Computed values

## AlBaCuLuO$_5$ (space group P4mm), in the unit cell of BaLuCuFeO$_5$
MVS results
theoretical E$_{gap}$: 0.00 eV